Computed values

Q: What does GW (G₀W₀@r2SCAN) give for MgMnSe2 in P-4m2 (+2% biaxial strain in the (001) plane, other dimensions held)?
A: The computed band gap is 2.67 eV.